Simulation summary

Compound & Symmetry & Functional & Remark & Energy of mixing ΔE_mix (reference states: TiNbSe and TiNbS, both in space group P4/nmm) [meV per atom] \\
\hline
Ti2Nb2SeS & Imma & r2SCAN+SOC & doubtful: it includes the strain energy of another functional's geometry & 2.869 \\